Calculated properties

When the (311) surface of PrYCo4 (F-43m) is calculated with DFT-r2SCAN, the surface energy σ is 1.26 J m⁻².
When Ti2VIn (P4/mmm) is calculated with DFT-r2SCAN, the net magnetization is 0.00 Bohr magnetons per atom.